With PET-OMat-S (machine-learned potential), we obtain for rhombohedral Al2B2P3Sb (#160) an E_form of -0.16 eV/atom.
Calculations on orthorhombic Cd2SSe (#59) with DFT-HSE06 (remark: doubtful: it includes the strain energy of another functional's geometry) yield an E_form of -0.60 eV/atom.
Calculations on orthorhombic Hf3TaSiGe (#39) with DFT-HSE06 yield an E_form of -0.72 eV/atom.
Calculations on rhombohedral Ba3Sr3SnGeO2 (#166) with MACE-MPA-0 (machine-learned potential) yield an E_form of -1.43 eV/atom.
With r²SCAN-L, we obtain for BaMg6Ag2 (P4/mmm) (remark: doubtful: it includes the strain energy of another functional's geometry) an E_form of -0.12 eV/atom.
With r²SCAN+D3(BJ), we obtain for monoclinic InSb5Se4Te5 (#8) an E_form of -0.23 eV/atom.
Calculations on orthorhombic V6NiPt3 (#38) with DFT-r2SCAN yield an E_form of -0.41 eV/atom.
Calculations on ScZr2Zn6 (P6/mmm) with PET-MAD-S 1.6 (machine-learned potential) yield an E_form of -0.39 eV/atom.